Simulation summary

[hybrid DFT (HSE06)] 2H-aluminium nitride, V_N–Mg_Al center, charge -1, spin 1/2, about Cs symmetry, nucleus: Al with 4 N at 1.88 to 1.89 Å, 3.04 Å from the atom with the most spin (remark: the sign means little, as η is near 1): ²⁷Al quadrupolar coupling constant = -0.82 MHz, η_EFG = 0.99
[DD-PBE0 on HSE06 geometries] α-Al2O3 (space group R-3c), Co on Al's site, charge -2, spin 1, about C3 symmetry, nucleus: Al with 6 O at 1.77 to 2.02 Å, 3.18 Å from the atom with the most spin, mean of 3 alike: ²⁷Al quadrupolar coupling constant = -6.33 MHz, spin density integrated over the atom's Voronoi cell = 0.000 electrons